Calculated properties

Crystal  Symmetry  System  Theory  Remark  Work function [eV]
Fe$_6$SiGe$_2$(10$\bar{1}$0)  P$\bar{6}$2m  5.6 Å film  HSEsol  -  4.68
Pt$_7$Ag$_6$(10$\bar{1}$1)  R$\bar{3}$m  9.0 Å film  r2SCAN+SOC  -  4.57
ZrRu$_2$Si$_2$  -  slab cut parallel to the (100) plane, about 8 Å thick (on the ordered crystal's own axes), with Co for the outermost Ru  DFT-PBEsol  -  4.60
TiTaAl$_4$(010)  Cmcm  18.2 Å film  DFT-r2SCAN  -  4.15
Zr$_6$CO$_2$  -  slab cut parallel to the (10$\bar{1}$0) plane, about 15 Å thick (on the ordered crystal's own axes), with N for the outermost O  DFT-r2SCAN  -  3.07
Nb$_3$SiN(110)  Cmcm  12.5 Å film  optB88-vdW  -  3.97
MnPtSe4  C2/m  sheet, 2 layers  rVV10  not the ground state  5.24
V  -  (0001) film, about 11 Å thick, with Nb for the outermost V  DFT-PBEsol  -  3.44
Co$_2$Hf$_3$Si$_4$(110)  C2/m  3.6 Å film  DFT-HSE06  -  3.83
YNbSn(100)  P4/nmm  10.4 Å film  r2SCAN+rVV10  -  3.83
Mg4GaSn  P4/mmm  (101) surface, 7.6 Å film  HISS  -  3.93
CrRu$_5$(010)  Cm  6.7 Å film  DFT-PBEsol  doubtful  4.48
MgYNi$_2$Si$_2$(11$\bar{2}$0)  P$\bar{3}$m1  4.0 Å film  DFT-PBEsol  -  4.00
LiTaRuSi(110)  F$\bar{4}$3m  6.4 Å film  DFT-PBEsol  -  3.72
Ni$_4$Au$_2$Sn$_7$(100)  C2/m  6.6 Å film  DFT-HSE06  -  4.55
NbW$_2$Mo$_4$(110)  Fmmm  5.1 Å film  DFT-PBEsol  -  4.19
Pd3Sb2  Ibam  (010) surface, 21.7 Å film  r2SCAN+rVV10  -  4.62
η-AuSn4  Ccce  (001) surface, 6.5 Å film  DFT-r2SCAN  -  4.15
Ti$_2$GeN(11$\bar{2}$0)  R$\bar{3}$m  6.0 Å film  DFT-PBEsol  -  3.63
CrRuIrGa(110)  F$\bar{4}$3m  10.5 Å film  BEEF-vdW  not the ground state  4.88
NiAu(110)  P4/nmm  8.0 Å film  DFT-HSE06  doubtful: the cells may be in different spin or electronic states, so their differences needn't come from the stated change  4.56
MnAl(101)  P4/mmm  6.4 Å film  HISS  doubtful  4.58
MgNi$_4$As$_2$(001)  P4$_2$/mnm  7.3 Å film  r2SCAN+rVV10  -  4.77
Au2Ag8In  C2/m  (001) surface, 12.5 Å film  DFT-PBEsol  -  4.37
RhPd$_8$(110)  I4/mmm  5.8 Å film  vdW-DF2  -  5.52
MgLaRhGe$_2$(100)  I$\bar{4}$m2  10.4 Å film  DFT-r2SCAN  -  3.63
LaPtAuAl2  -  (100) film, about 9 Å thick (on the ordered crystal's own axes), with Cd for the outermost Al  DFT-r2SCAN  -  3.83
MgZrRh  P4/nmm  (100) surface, 6.5 Å film  DFT-r2SCAN  -  3.31
RbAgInCl6  C2  (100) surface, 6.9 Å film  r2SCAN+D3(BJ)-ATM  -  6.91
TiCoNi$_4$Al$_4$(010)  Cm  8.1 Å film  mBEEF  -  4.84
V$_2$Co$_2$Zn(101)  P4/mbm  9.9 Å film  DFT (LDA)  -  3.77
Rh$_3$Sn(111)  Pm$\bar{3}$m  6.8 Å film  DFT-HSE06  -  4.61